Simulation summary

| crystal | space group | functional | remark | formation energy [eV/atom] |
|---|---|---|---|---|
| Ga₄YBN₆ | P3m1 | rSCAN | doubtful: it includes the strain energy of another functional's geometry | -0.56 |